Simulation summary

Task: estimate the r2SCAN result for the 119Sn Mössbauer spectrum of SrIrInSn (space group R3m).
Answer: Sn isomer shift δ (vs. CaSnO3 or SnO2) 1.79 mm/s, tin quadrupole splitting Δ -1.65 mm/s, zz component of the Sn electric-field-gradient tensor in its principal axis system 19.9 ×10²¹ V/m² and Sn quadrupolar asymmetry parameter η_Q 0.00

Task: estimate the r2SCAN result for Y3WAl3Ge2 (space group P-62m).
Answer: volume per atom 20 A^3/atom